First-principles data

cobalt volume diffusion in crystalline fcc rhodium by r²SCAN (remark: this method missed its lab check) → energy barrier for migration of the pair formed by Co on a Rh site and a Rh vacancy 1.65 eV